First-principles data

According to HSE06-D3(BJ)//r2SCAN+rVV10, the reaction O-H* + O-WCl5* → (O)2WCl4* + HCl (later ligand exchange; following O-H* + WCl6 → O-WCl5* + HCl; the grafted W is bonded to one O of the surface) on amorphous SiO2 with 4.1 OH per nm² (1.45 nm² cell) (remark: r2SCAN+rVV10 missed its lab check on barriers; may be largely strain; one patch of a glass that a learned potential made) has an activation energy of 1.94 eV and an E$_{a}$,rev (from adsorbed products) of 1.41 eV.

At the r2SCAN on r2SCAN+rVV10 geometries level, a surface Hf atom (bonded to 7 O, and to Cl of the adsorbate; 3.3 Å below the adsorbate-free surface's top heavy atom) beside intact adsorbed SiMe2Cl2 on amorphous HfO$_{2}$ surface with OH at an areal density of 6.7 nm⁻² (θ = 0.84 nm⁻²) (remark: one small patch, and a learned potential made the glass; at best metastable, as a reacted form is lower; a bond of the surface opens) shows a Hf Bader charge (ground state) of 2.64 e and a Bader charge on core-ionised Hf, counting the hole's positive charge of 2.77 e.

At the r2SCAN on HSE06 geometries level, an Ag-for-Al substitution in corundum (aluminum oxide) (charge +1, spin 1/2, about C1 symmetry, nucleus: O with 3 Al at 1.87 to 1.99 Å and 1 Ag at 1.97 Å, 1.97 Å from the atom with the most spin, mean of 2 alike) shows an oxygen-17 quadrupole coupling constant (QCC) of -6.60 MHz and a net spin within the atom's Voronoi cell of 0.043 electrons.